| Crystal | Space group | Case | Theory | Remark | Result |
|---|---|---|---|---|---|
| V2N | P-31m | H migration by the interstitial mechanism | r²SCAN | not checked against measurements; reaching this path from the most stable site may cost more | E_m in the (001) plane (w/o ZPE) 0.68 eV; (001) in-plane migration barrier with zero-point correction 0.73 eV |
| cubic Rh | Fm-3m, No. 225 | under (001)[100] shear, all other stress components relaxed | RPBE | not checked against measurements | γ_eng at τ_peak 14 % |
| freestanding (101)-oriented ZrO2 thin film 4 cation layers thick, cut from the ferroelectric orthorhombic Pca2_1 phase | - | polar axis ∥ c, adsorbate-free | r2SCAN+rVV10 | not checked against measurements | polar displacement at the film center normalized to the bulk value (along the bulk polar direction) 47 %; in-plane polar displacement of cations relative to anions at the film centre (magnitude) 0.178 Å; polar cation shift u_⊥ w.r.t. anions (film center, toward the + face) 0.016 Å |
| Si0.5Ge0.5(100)-(2×1), with one F on each dimer atom | - | etch step (*Ge)2GeF2 + HF(g) → (*Ge)GeF3 + *GeH (HF breaking the Ge-Ge back bond; once the site has reacted with 1 F2), 1.22 nm^2 surface supercell | rev-vdW-DF2//r2SCAN+rVV10 | not checked against measurements; one random arrangement of the alloy | E_ads before reaction (negative = bound) -0.46 eV; reaction energy with the separated reactants as the zero of energy 0.03 eV |
| amorphous SiO2 with 4.1 OH/nm² | - | reaction O-H* + HfCl4 → O-HfCl3* + HCl at a full inhibitor layer of butylphosphonic acid (bound by BuPO3H2 + OH* → PC4H10O3* + H2O; 3.4 per nm²), 1.45 nm² supercell, gas pressure 10 Pa | transition-state theory on r2SCAN+rVV10 | not checked against measurements; an unconfirmed saddle; one patch of a glass that a learned potential made; the slab has a lower form; with estimated vibrations | log₁₀ of the Arrhenius prefactor for the surface reaction starting from the adsorbed state, in s⁻¹, at 250 °C 12.3; log k (base 10, k in s⁻¹) for the surface reaction from the adsorbed state at 250 °C -11.4 |
| isolated neutral Al–Te diatomic system | - | head-on impact, CM-frame energies, lowest electronic state obtained | scalar-relativistic MP2 | not checked against measurements; less sure, as one determinant describes the pair poorly | classical turning point at 1000 eV 0.545 Å |
| CH3C(O)NCH/Ru(10-15) adsorption system | - | - | optB88-vdW//rev-vdW-DF2 | the same calculation in rev-vdW-DF2 missed its lab check | formation energy (gas-phase reference states: CH4, NH3, H2O, H2) 2.27 eV |
| free-standing (100) slab of tetragonal (P42/nmc) Hf0.5Zr0.5O2 with 8 cation layers | - | hkl relative to a 3.6 Å × 3.6 Å × 5.2 Å cell, alternating Hf and Zr cation planes, each surface covered with 3 H2O per 37 Å² cell | one-shot HSE06 on r2SCAN+rVV10 orbitals and geometries | not checked against measurements; it may have no barrier to the lower form; some molecules are loosely bound and turn easily; sensitive to the arrangement of H; only metastable; the k-mesh can miss a band edge | E_vac − E_CBM(bulk) averaged over both faces 1.33 eV |
| vacancy of S in free-standing monolayer WSSe (Janus 2H) | - | - | rev-vdW-DF2 | not checked against measurements | ΔH_f for q = 0 with α-S as the reservoir 3.18 eV |
| amorphous In2O3 (a-In2O3) | - | O atom (bonded to 4 In at 2.09 to 2.46 Å), defect-free, melt-quenched sample 2 | HSE06 on r2SCAN geometries | such values missed their lab check; a learned potential made the glass | ¹⁷O quadrupole coupling C_Q (eQV_zz/h) -3.31 MHz |
| 4H-SiC | - | W_i, 4H polytype, charge +3, spin 1/2, about Cs symmetry, nucleus: Si with 4 C at 1.83 to 1.99 Å and 1 W at 2.50 Å, 2.5 Å from the atom with the most spin, mean of 2 alike | HSE06 | - | spin density integrated over the atom's Voronoi cell 0.024 electrons; spin-up minus spin-down s occupation in the atom's PAW sphere -0.001 electrons; N_p↑ − N_p↓ in the atom's PAW sphere -0.003 electrons; d-orbital spin population in the atom's PAW sphere 0.013 electrons |
| (110) ZnF2 with one additional ZnF2 unit | - | reaction Zn(acac)* + F* + Sn(acac)2(g) → Zn(acac)2* + SnF(acac)(g) at the added Zn atom (originally bonded to 5 F), 1.65 nm^2 surface supercell | ωB97M-V//r2SCAN+rVV10 | not checked against measurements | reaction energy of the ligand's uptake -0.72 eV |
| gaseous Zr(OiPr)2 | - | name: diisopropoxozirconium | B2GP-PLYP-D3(BJ)//ωB97X-D3(BJ) | not checked against measurements | E(neutral) − E(anion) at the anion's equilibrium geometry 0.72 eV |
| gas-phase reaction SiMe(OMe)3 + HF → SiMeF(OMe)2 + MeOH | - | - | r2SCAN-D4//PBE0-D3(BJ) | not checked against measurements; the barrier from the reactants' complex may be much higher | single-step enthalpy barrier at 298 K from separated reactants 40.4 kJ/mol |
| full-Heusler Ni2HfSn | - | r2SCAN-optimized geometry | LAK + Boltzmann transport with a constant mean free path | the same calculation in r2SCAN missed its lab check | low-field ordinary Hall constant at 295 K (positive if hole-like) 3.38 ×10⁻¹⁰ m³/C |
| orthorhombic TiSi2 | Fddd, No. 70 | C54 phase, b < a < c, uniaxial tension along [100], all other stress components relaxed | r²SCAN | - | d(Ti–Si) of the most stretched bond at tensile strain ε = 0% 2.778 Å; d(Ti–Si) of the most stretched bond at tensile strain ε = 1% 2.807 Å; d(Ti–Si) of the most stretched bond at tensile strain ε = 2.5% 2.851 Å; d(Ti–Si) of the most stretched bond at tensile strain ε = 5% 2.928 Å; d(Ti–Si) of the most stretched bond at tensile strain ε = 7.5% 3.009 Å; d(Ti–Si) of the most stretched bond at tensile strain ε = 8.8% 3.052 Å |